1. tin–osmium neutral-atom pair in isolation, collision: head-on, energy: CM frame, electronic state: lowest found: scalar-relativistic ωB97M-V (remark: not checked against measurements) distance of closest approach r0 at E = 300 eV 0.995 angstrom, distance of closest approach r0 at E = 1000 eV 0.748 angstrom, distance of closest approach r0 at E = 3000 eV 0.552 angstrom
2. an isolated pair of neutral Ni and Xe atoms, lowest electronic state found, head-on collision, by centre-of-mass energy: scalar-relativistic MP2 (remark: not checked against measurements; far from CCSD(T), as second order isn't enough) distance of closest approach r0 at E = 1 eV 1.804 angstrom, distance of closest approach r0 at E = 3 eV 1.718 angstrom, distance of closest approach r0 at E = 10 eV 1.555 angstrom